Computed values

Ba<sub>2</sub>H<sub>3</sub>Br [P-3m1], +3% shear strain between [11-20] and [1-100] | DFT (PBEsol) | total energy per atom referenced to zero strain 1.306 meV atom⁻¹ | stress in shear 0.672 GPa